DFT results

Crystal	Symmetry	Method	Cell volume per atom [A^3/atom]
NaLiWS4	Cmcm	r2SCAN+rVV10	24.0
Ta2AlB	P63/mmc	r2SCAN	15.0